At the HSE06 on r²SCAN geometries level, an O atom (bonded to 4 Zn; 2.48 Å from the defect) at an O vacancy (charge +2; the missing O was bonded to 1 In and 3 Zn; nearest metals Zn at 1.9 Å, Zn at 2.1 Å, In at 2.2 Å, Zn at 2.5 Å and Zn at 3.6 Å) in amorphous phase of In-Ga-Zn-O with 1:1:4 cation stoichiometry (remark: such values missed their lab check; a learned potential made the glass) shows a nuclear quadrupole coupling constant C_Q of ¹⁷O of 1.93 MHz.
At the LAK on r²SCAN geometries level, an O atom (bonded to 2 Ga and 1 Zn; 3.12 Å from the defect) (the lower in coupling of 2 such) at an O vacancy (charge +2; the missing O was bonded to 1 In and 2 Ga; nearest metals In at 2.2 Å, Ga at 3.0 Å, Ga at 3.0 Å, Zn at 3.1 Å and Ga at 3.4 Å) in amorphous phase of In-Ga-Zn-O with 1:1:2 cation stoichiometry (remark: such values missed their lab check; a learned potential made the glass) shows a nuclear quadrupole coupling constant C_Q of ¹⁷O of -3.59 MHz.
According to r2SCAN, an O atom (bonded to 2 In, 1 Ga and 1 Zn; 3.84 Å from the defect) at interstitial H (charge +1; as a hydroxyl; nearest metals Ga at 2.4 Å, Zn at 2.5 Å, In at 2.7 Å, Ga at 2.8 Å and In at 3.1 Å) in glassy InGaZnO4 (remark: such values missed their lab check; a learned potential made the glass) has a nuclear quadrupole coupling constant C_Q of ¹⁷O of -3.36 MHz and an asymmetry parameter η of the electric field gradient tensor of 0.34.
According to r2SCAN, an O atom (bonded to 2 Ga and 1 Zn; 2.47 Å from the defect) at an O vacancy (charge +2; the missing O was bonded to 1 In and 3 Ga; nearest metals Ga at 2.2 Å, In at 2.3 Å, Ga at 2.5 Å, Ga at 2.6 Å and Ga at 3.0 Å) in amorphous phase of In-Ga-Zn-O with 1:3:2 cation stoichiometry (remark: such values missed their lab check; a learned potential made the glass) has a nuclear quadrupole coupling constant C_Q of ¹⁷O of -5.73 MHz and an asymmetry parameter η of the electric field gradient tensor of 0.86.
According to r2SCAN, an O atom (bonded to 4 In; 3.01 Å from the defect) at an O vacancy (charge 0; the missing O was bonded to 2 In and 1 Zn; nearest metals In at 1.6 Å, In at 2.3 Å, Ga at 2.8 Å, Zn at 2.9 Å and Ga at 3.4 Å) in amorphous phase of In-Ga-Zn-O with 3:2:1 cation stoichiometry (remark: such values missed their lab check; a learned potential made the glass) has a nuclear quadrupole coupling constant C_Q of ¹⁷O of 3.75 MHz and an asymmetry parameter η of the electric field gradient tensor of 0.49.
At the HSE06 on r²SCAN geometries level, an O atom (bonded to 1 Ga and 3 Zn; 2.82 Å from the defect) at interstitial H (charge -1; as H on metal; nearest metals Ga at 1.7 Å, Ga at 1.7 Å, Ga at 2.8 Å, Ga at 3.1 Å and Zn at 3.3 Å) in amorphous phase of In-Ga-Zn-O with 2:1:1 cation stoichiometry (remark: such values missed their lab check; a learned potential made the glass; usually not the lowest form at this charge; the sign means little, as η is near 1) shows a nuclear quadrupole coupling constant C_Q of ¹⁷O of -2.34 MHz.
At the HSE06 on r²SCAN geometries level, an O atom (bonded to 3 In and 1 Ga; 3.89 Å from the defect) at an O vacancy holding one H (charge +1; as H on metal; the missing O was bonded to 1 In and 3 Ga; nearest metals Ga at 1.8 Å, In at 2.0 Å, Ga at 2.5 Å, Ga at 2.7 Å and Ga at 3.0 Å) in amorphous InGaO_x (In/Ga = 1/1) (remark: such values missed their lab check; a learned potential made the glass) shows a nuclear quadrupole coupling constant C_Q of ¹⁷O of 3.23 MHz.
According to LAK on r²SCAN geometries, an O atom (bonded to 1 Ga and 2 Zn; 3.55 Å from the defect) at interstitial H (charge -1; as a hydroxyl; nearest metals Ga at 2.3 Å, Zn at 2.5 Å, Zn at 2.8 Å, Zn at 2.9 Å and Zn at 3.0 Å) in amorphous GaZnO_x (Ga/Zn = 1/1) (remark: such values missed their lab check; a learned potential made the glass; metals trap two of the electrons, and in HSE06 such forms are almost never as stable as charge +1; includes a lasting rearrangement of the glass) has a nuclear quadrupole coupling constant C_Q of ¹⁷O of 3.87 MHz.
According to r2SCAN, an O atom (bonded to 2 In and 2 Ga; 3.41 Å from the defect) at an O vacancy holding one H (charge +1; as H on metal; the missing O was bonded to 2 In and 1 Ga; nearest metals In at 2.0 Å, In at 2.1 Å, Ga at 2.8 Å, In at 3.1 Å and Ga at 3.2 Å) in amorphous InGaO_x (In/Ga = 2/1) (remark: such values missed their lab check; a learned potential made the glass; includes a lasting rearrangement of the glass; the sign means little, as η is near 1) has a nuclear quadrupole coupling constant C_Q of ¹⁷O of 2.15 MHz and an asymmetry parameter η of the electric field gradient tensor of 0.93.
At the HSE06 on r²SCAN geometries level, an O atom (bonded to 1 Ga and 2 Zn; 3.00 Å from the defect) at interstitial H (charge +1; as a hydroxyl; nearest metals Ga at 2.4 Å, Zn at 2.4 Å, Ga at 2.6 Å, In at 2.9 Å and Ga at 3.1 Å) in amorphous phase of In-Ga-Zn-O with 1:3:6 cation stoichiometry (remark: such values missed their lab check; a learned potential made the glass) shows a nuclear quadrupole coupling constant C_Q of ¹⁷O of 5.23 MHz.
At the HSE06 on r²SCAN geometries level, an O atom (bonded to 2 In and 1 Ga at 1.83 to 2.17 Å) (the lower in coupling of 2 such) in amorphous InGaO_x (In/Ga = 3/1) (quenched structure 2, no defects) (remark: such values missed their lab check; a learned potential made the glass) shows a nuclear quadrupole coupling constant C_Q of ¹⁷O of 4.87 MHz.
According to LAK on r²SCAN geometries, an O atom (bonded to 1 Ga and 3 Zn; 3.77 Å from the defect) at interstitial H (charge -1; as a hydroxyl; nearest metals In at 2.6 Å, In at 2.7 Å, In at 2.8 Å, In at 2.8 Å and Zn at 3.1 Å) in amorphous phase of In-Ga-Zn-O with 4:2:3 cation stoichiometry (remark: such values missed their lab check; a learned potential made the glass; it may ionize in a larger cell; metals trap two of the electrons, and in HSE06 such forms are almost never as stable as charge +1; includes a lasting rearrangement of the glass) has a nuclear quadrupole coupling constant C_Q of ¹⁷O of 2.75 MHz.
At the LAK on r²SCAN geometries level, an O atom (bonded to 1 In and 3 Zn; 3.19 Å from the defect) at interstitial H (charge +1; as a hydroxyl; nearest metals Zn at 2.6 Å, Zn at 2.6 Å, In at 2.6 Å, Zn at 2.8 Å and Zn at 2.8 Å) in amorphous phase of In-Ga-Zn-O with 5:1:6 cation stoichiometry (remark: such values missed their lab check; a learned potential made the glass; includes a lasting rearrangement of the glass) shows a nuclear quadrupole coupling constant C_Q of ¹⁷O of 3.33 MHz.
According to HSE06 on r²SCAN geometries, an O atom (bonded to 4 In; 3.42 Å from the defect) at an O vacancy (charge +2; the missing O was bonded to 4 In; nearest metals In at 2.3 Å, In at 2.4 Å, In at 2.5 Å, In at 2.6 Å and In at 3.6 Å) in amorphous phase of In-Ga-Zn-O with 3:1:1 cation stoichiometry (remark: such values missed their lab check; a learned potential made the glass) has a nuclear quadrupole coupling constant C_Q of ¹⁷O of 3.00 MHz.
At the HSE06 on r²SCAN geometries level, an O atom (bonded to 2 In and 2 Zn; 2.86 Å from the defect) at an O vacancy holding two H (charge +2; as one H on metal and a hydroxyl; the missing O was bonded to 2 In and 2 Zn; nearest metals Zn at 2.0 Å, In at 2.1 Å, In at 2.6 Å, Zn at 3.0 Å and Zn at 3.0 Å) in amorphous In-Zn oxide (In:Zn = 1:2) (remark: such values missed their lab check; a learned potential made the glass) shows a nuclear quadrupole coupling constant C_Q of ¹⁷O of 2.18 MHz.
At the r2SCAN level, an O atom (bonded to 3 Ga; 2.65 Å from the defect) at an O vacancy holding one H (charge -1; as H on metal; the missing O was bonded to 3 Ga; nearest metals Ga at 1.5 Å, Ga at 1.7 Å, Ga at 2.2 Å, Ga at 2.9 Å and Ga at 3.4 Å) in glassy Ga2O3 (remark: such values missed their lab check; a learned potential made the glass; metals trap two of the electrons, and in HSE06 such forms are almost never as stable as charge +1; includes a lasting rearrangement of the glass) shows a nuclear quadrupole coupling constant C_Q of ¹⁷O of 4.98 MHz and an asymmetry parameter η of the electric field gradient tensor of 0.52.